a hexagonal Sc2TiB6(10-10) slab (P6/mmm) (18.5 Å film) was studied in TM, where its N(E) within ~0.2 eV of E_F equals 0.311 states/eV per atom.